First-principles data

r2SCAN+SOC predicts that an YNb2Ru3(110) slab [P4/mmm] (8.9 Å thin film) has a DOS within ~0.2 eV of EF of 0.723 states/eV per atom.
r2SCAN meta-GGA gives a SrMg2F6(11-20) slab [P-31m] (10.5 Å thin film) (remark: doubtful: it includes the strain energy of another functional's geometry) a surface energy of 0.79 J m-2.
DFT-LDA predicts that a CaLa2ZrO6(010) slab [P21/c] (9.0 Å thin film) (remark: doubtful: it includes the strain energy of another functional's geometry) has a surface energy of 1.22 J m-2.
HISS gives a tungsten-for-niobium substitution in Zr3NbC2N2 [R-3m] (substitution level 1/4) a DOS within ~0.4 eV of EF of 0.249 states/eV per atom.
DFT (PBEsol) predicts that a MnNiSn(110) slab [F-43m] (4.1 Å thin film) has a calculated energy band gap of 0.00 eV.
rev-vdW-DF2 predicts that a lead-for-magnesium substitution in MgRh2Bi4 [R-3m] (substitution level 1/4) (remark: doubtful: it includes the strain energy of another functional's geometry) has a ΔE_sub of 0.87 eV.
DFT (PBEsol) predicts that a (110) film of Ti5Ru3 (about 9 Å thick, with Mn for the outermost Ru) has a DOS within ~0.2 eV of EF of 0.970 states/eV per atom.
MACE-MPA-0 (machine-learned potential) gives a VRuRhZn(110) slab [F-43m] (8.4 Å thin film) a surface energy of 1.95 J m-2.
DFT (PBEsol) gives a SrMnNiGe2(100) slab [I-4m2] (8.3 Å thin film) a DOS within ~0.2 eV of EF of 0.567 states/eV per atom, a spin polarization ratio near the Fermi energy of -1.62 % and a max. atomic spin moment ms of 3.274 μB.
HSE06 hybrid DFT predicts that an AgCuIn2Se4(100) slab [I-42m] (11.8 Å thin film) has an ionisation energy of 6.19 eV.
MS0 gives neutral antisite silver on the scandium sublattice in Cs2ScAgF6 [Fm-3m] (40-atom supercell, referenced to the pure elements) (remark: doubtful: it includes the strain energy of another functional's geometry) an energy of formation of 10.86 eV.
HSE06 hybrid DFT predicts that a TaNb2Al(110) slab [P4/mmm] (4.8 Å thin film) has a work function Φ of 4.90 eV.
PBEsol+D3 gives SnGaF5 [C2/c] (remark: doubtful: it includes the strain energy of another functional's geometry) a heat of formation of -2.54 eV per atom.
DFT (PBEsol) gives Au substituting for Zn (site 1 of 2) in CrZn6 [I4/mmm] (1 in 24) a DOS within ~0.4 eV of EF of 0.457 states/eV per atom, a spin polarization ratio near the Fermi energy of -18.13 %, a total magnetization of the cell of 2.147 μB and a max. atomic spin moment ms of 2.123 μB.
DFT (PBEsol) predicts that a neutral Cd vacancy (site 1 of 4) in MgCd2Te3 [Cm] (36-atom cell) (remark: doubtful) has a total magnetization of the cell of 0.228 μB and a max. atomic spin moment ms of 0.031 μB.
r2SCAN+rVV10 predicts that a TaNbNi2Al4(010) slab [Cm] (9.4 Å thin film) has a DOS within ~0.2 eV of EF of 0.681 states/eV per atom.
HSE06 hybrid DFT predicts that a fluorine-for-nitrogen substitution in c-Zr3N4 [I-43d] (substitution level 1/16) has a calculated maximum bandgap in the neighbourhood of the Fermi energy of 1.657 eV and a calculated E_gap (HOMO-LUMO) of 0.000 eV. In experiments on undoped Zr3N4 (cubic (c-Zr3N4), I-43d), the band gap is 1.6 eV.
optPBE-vdW predicts that a double perovskite Sr2ScNbO6(010) slab [P21/c] (8.5 Å thin film) (remark: doubtful: it includes the strain energy of another functional's geometry) has a surface energy of 1.34 J m-2.
r2SCAN+rVV10 predicts that a neutral gallium vacancy defect (site 1 of 3) in Ca2Au3Ga4Al [P-4m2] (30-atom supercell, referenced to the pure elements) (remark: doubtful: it includes the strain energy of another functional's geometry) has an energy of formation of 1.21 eV.
HSE06 hybrid DFT gives a neutral boron vacancy defect (site 3 of 6) in B3N2As [P3m1] (48-atom supercell) a DOS within ~0.4 eV of EF of 0.034 states/eV per atom.
DFT-LDA gives VNi3Se4 [P-43m] a DOS within ~0.4 eV of EF of 0.866 states/eV per atom.
r2SCAN meta-GGA predicts that AuCu2Sn3 [P-3m1] has a unit-cell parameter a of 4.213 Å, a c of 15.60 Å, a density of 9.423 g cm⁻³, a mean distance to the closest neighbouring atom of 2.643 Å and a minimum atomic pair distance r_min of 2.471 Å.
r2SCAN+SOC predicts that a bismuth-for-tellurium substitution (site 1 of 2) in Cd2Hg2SeTe3 [Pmm2] (substitution level 1/12) (remark: doubtful: it includes the strain energy of another functional's geometry) has a ΔE_sub of 1.54 eV.
N12 predicts that a TlGeSbBr6(11-20) slab [P312] (10.7 Å thin film) (remark: doubtful: it includes the strain energy of another functional's geometry) has a surface energy of 0.05 J m-2.